First-principles data

According to r2SCAN+rVV10, RbCaAs (P4/nmm) (at 300 K) has a median group velocity of heat-carrying phonons along the direction of lowest thermal conductivity of 1.4 km s⁻¹ and a τ_median of heat carriers along the axis of smallest κ of 8.7 ps. At the r2SCAN+U level, CdO₃V (Pnma) (evaluated at temperature T = 300 K) shows a median heat-carrier speed in the most thermally conductive direction of 1.9 km s⁻¹ and a median heat-carrier lifetime in the most thermally conductive direction of 5.0 ps. According to r2SCAN+rVV10, K2SrCeSe4 (P2/m) (at 300 K) has a median group velocity of heat-carrying phonons along the direction of lowest thermal conductivity of 0.94 km s⁻¹ and a τ_median of heat carriers along the axis of smallest κ of 11 ps. According to r2SCAN, PdCrO4 (Cmmm) (at 600 K) has a median heat-carrier speed in the most thermally conductive direction of 3.5 km s⁻¹ and a median heat-carrier lifetime in the most thermally conductive direction of 3.6 ps.